- monoclinic HfO₂, Bᵢ defect, total magnetization (μB): 1 for q = +2, 0 for q = +1, metastable minimum for q = +1: r2SCAN meta-GGA (remark: one charge is never the lowest (negative U); such barriers missed their lab check, and real ones can be far lower) classical capture barrier from the configuration-coordinate curves (electron capture at charge +2) 0.04 eV, Marcus capture barrier (electron capture at charge +2) 0.01 eV
- α-GaN, Si(Ga)-V(N) pair, spin magnetic moments of 1 and 0 μB in charge states +1 and 0, respectively: DD-r²SCAN (remark: the pair isn't bound at some charges; such barriers missed their lab check, and real ones can be far lower) classical capture barrier from the configuration-coordinate curves (electron capture at charge +1) 0.05 eV, Marcus capture barrier (electron capture at charge +1) 0.04 eV, classical capture barrier from the configuration-coordinate curves (hole capture at charge 0) 1.92 eV, Marcus capture barrier (hole capture at charge 0) 1.36 eV
- zinc-blende SiC, Ni(Si) defect, spin magnetic moments of 0 and 1 μB in charge states +2 and +1, respectively: DD-r²SCAN (remark: such barriers missed their lab check, and real ones can be far lower) classical capture barrier from the configuration-coordinate curves (hole capture at charge +1) 0.00 eV, Marcus capture barrier (hole capture at charge +1) 0.00 eV
- β-Si₃N₄, V(N)-V(Si) pair, N site type: 3 × Si at mean 1.73 Å, spin polarization 2 μB at q = +1 and 1 μB at q = 0: r2SCAN meta-GGA (remark: such barriers missed their lab check, and real ones can be far lower) classical capture barrier from the configuration-coordinate curves (hole capture at charge 0) 0.01 eV, Marcus capture barrier (hole capture at charge 0) 0.02 eV